We ran MS-PBEl on hexagonal CoS and found that its density of states within about 0.2 eV of the Fermi level is 0.489 states/eV per atom and its mean Fermi velocity is 4.148 10⁵ m/s.
When the (110) face of MnCr₂V (F4̄3m) (8.0 Å slab) is calculated with rMS-RPBEl (remark: doubtful: the run may have ended in a false, metastable or unconverged electronic or spin state), the density of states within about 0.2 eV of the Fermi level is 0.797 states/eV per atom, the spin polarisation near the Fermi level is 8.73 % and the largest spin moment on one atom is 3.693 μB.
We ran DFT (r2SCAN) on the (001) face of ScGe (Pnma) (10.8 Å slab) and found that its density of states within about 0.2 eV of the Fermi level is 0.671 states/eV per atom.
We ran DFT (r2SCAN) on a (001)-oriented film of In₄RuLa (film thickness ~15 Å, plane indexed on the ordered lattice, Al replacing the outermost In atoms) (remark: doubtful: the average over energy may be far from the value at the Fermi level itself, and can even change the other way) and found that its density of states within about 0.2 eV of the Fermi level is 0.463 states/eV per atom.
When the (101) face of Co₂WTi₃ (P4/mmm) (11.5 Å slab) is calculated with r2SCAN+rVV10, the density of states within about 0.2 eV of the Fermi level is 0.991 states/eV per atom.
We ran HSE12s on the (100) face of La₂MgP₂ (P4/mbm) (11.5 Å slab) and found that its density of states within about 0.2 eV of the Fermi level is 0.276 states/eV per atom.
When the (110) face of MoTi₃N₂ (C2/m) (11.3 Å slab) is calculated with DFT-PBEsol, the density of states within about 0.2 eV of the Fermi level is 0.769 states/eV per atom.
When the (110) face of ZnAgYLa (F4̄3m) (10.3 Å slab) is calculated with hybrid DFT (HSE06), the density of states within about 0.2 eV of the Fermi level is 0.657 states/eV per atom.